Simulation summary

Mo2CSi(11-20) surface (P-6m2), d_slab = 4.4 Å by r2SCAN => average nearest-neighbor distance ⟨dNN⟩ 2.170 Å, film thickness measured between the outermost atomic centers 2.940 Å, minimum atomic pair distance r_min 2.003 Å
Ge3C2 (Imm2), (110) surface, 4.9 Å film by r2SCAN => average nearest-neighbor distance ⟨dNN⟩ 1.994 Å, film thickness measured between the outermost atomic centers 5.135 Å, minimum atomic pair distance r_min 1.928 Å
Sc2AlNbO7(010) surface (Cm), d_slab = 13.3 Å by HSE06 => average nearest-neighbor distance ⟨dNN⟩ 1.842 Å, film thickness measured between the outermost atomic centers 12.32 Å, minimum atomic pair distance r_min 1.748 Å
Sc3HfCu2(110) surface (P4/mmm), d_slab = 6.8 Å by r2SCAN => average nearest-neighbor distance ⟨dNN⟩ 2.752 Å, film thickness measured between the outermost atomic centers 4.673 Å, minimum atomic pair distance r_min 2.649 Å
RbRuF6, (11-20) surface slab, ≈8 Å thick, F → Br substitution at the outermost F sites by PBEsol => average nearest-neighbor distance ⟨dNN⟩ 2.119 Å, vertical distance between the top and bottom atoms 8.016 Å, shortest interatomic distance between a substituted site and the remainder of the film 2.375 Å
ordered Hf0.6Zr0.4S0.8Se1.2 (Cm), two-dimensional crystal, 1 layer thick by HSE06+D3 => average nearest-neighbor distance ⟨dNN⟩ 2.596 Å, vertical distance between the top and bottom atoms 3.260 Å, unit-cell parameter a 3.711 Å, unit-cell edge length b 32.11 Å
Rb4BeP2(11-20) surface (R-3m), d_slab = 8.6 Å by HSE06 => average nearest-neighbor distance ⟨dNN⟩ 2.743 Å, film thickness measured between the outermost atomic centers 6.071 Å, minimum atomic pair distance r_min 1.993 Å
CoPtCu4(10-10) surface (P-3m1), d_slab = 4.5 Å by r2SCAN => average nearest-neighbor distance ⟨dNN⟩ 2.426 Å, film thickness measured between the outermost atomic centers 3.425 Å, minimum atomic pair distance r_min 2.298 Å